| crystal | space group | system | theory | remark | result |
|---|---|---|---|---|---|
| Ca2Zn3In | Cm | (010) surface, 6.8 Å film | r2SCAN | - | density of states within about 0.2 eV of the Fermi level 0.512 states/eV per atom |
| Co3PtNi2 | C2/m | (100) surface, 11.4 Å film | N12 | - | density of states within about 0.2 eV of the Fermi level 1.264 states/eV per atom; spin polarisation near the Fermi level -74.84 %; largest spin moment on one atom 1.789 μB |
| NbCo5(100) surface | #65 | 5.3 Å slab | HSE06 | - | density of states within about 0.2 eV of the Fermi level 0.312 states/eV per atom; spin polarisation near the Fermi level 14.08 %; largest spin moment on one atom 2.248 μB |
| Sc2NbSi2(101) surface | #127 | 13.0 Å slab | r2SCAN | - | density of states within about 0.2 eV of the Fermi level 0.760 states/eV per atom |
| Ba2AgIn2(010) surface | #12 | 10.4 Å slab | HISS | - | density of states within about 0.2 eV of the Fermi level 0.589 states/eV per atom |
| WFePt2(110) surface | #123 | 7.7 Å slab | HSEsol | - | density of states within about 0.2 eV of the Fermi level 0.474 states/eV per atom; spin polarisation near the Fermi level -33.05 %; largest spin moment on one atom 3.557 μB |
| Ag8Al(001) surface | #139 | 4.1 Å slab | SG4 | doubtful: the k-mesh, or the interpolation on it, may be too coarse | density of states within about 0.2 eV of the Fermi level 0.267 states/eV per atom |
| Hf3NbN4 | R-3m | (11-20) surface, 6.3 Å film | optPBE-vdW | - | density of states within about 0.2 eV of the Fermi level 0.542 states/eV per atom |
| Co5Pd(10-10) surface | #164 | 6.6 Å slab | HSE06 | doubtful: the cells may be in different spin or electronic states, so their differences needn't come from the stated change | density of states within about 0.2 eV of the Fermi level 0.279 states/eV per atom; spin polarisation near the Fermi level -12.45 %; largest spin moment on one atom 2.317 μB |
| PdNi4Cu4(001) surface | #139 | 3.5 Å slab | optPBE-vdW | doubtful | density of states within about 0.2 eV of the Fermi level 0.952 states/eV per atom; spin polarisation near the Fermi level -52.33 % |
| MnTa2S6 | #12 | - | rVV10 | - | density of states within about 0.2 eV of the Fermi level 0.266 states/eV per atom; spin polarisation near the Fermi level -66.25 %; shear modulus (Hill average) 20.97 GPa; Young's modulus (Hill average) 54.29 GPa; largest spin moment on one atom 1.444 μB; Poisson's ratio (Hill average) 0.295 |
| Au3Ag(100) surface | #139 | 4.1 Å slab | HISS | - | density of states within about 0.2 eV of the Fermi level 0.212 states/eV per atom |
| Sn3CuO4 | #38 | 2D sheet, 2-layer slab | LDA | - | density of states within about 0.2 eV of the Fermi level 0.202 states/eV per atom |
| EuNiGe3 | #107 | - | PBEsol | - | density of states within about 0.2 eV of the Fermi level 0.640 states/eV per atom; spin polarisation near the Fermi level 49.67 %; largest spin moment on one atom 6.708 μB |
| Sc3NiZn2 | #123 | - | r2SCAN | - | density of states within about 0.2 eV of the Fermi level 0.684 states/eV per atom |
| PbTe3 | P4/nmm | (100) surface, 8.9 Å film | optPBE-vdW | doubtful | density of states within about 0.2 eV of the Fermi level 0.463 states/eV per atom |